At the r2SCAN molecular dynamics level, a primary Ga recoil in InGaAs₂ (ZB with CuAu ordering, 4 As nearest neighbours, 144-atom cell, 0 K, PKA direction ~3° off [111], 5° off the nearest-neighbour bond, straight-line miss distance 0.2 Å at the As atom 2.5 Å ahead, single run at 13.1 eV) shows a closest Ga-In approach in the cell of 2.48 Å and a closest In-In approach in the cell of 2.65 Å.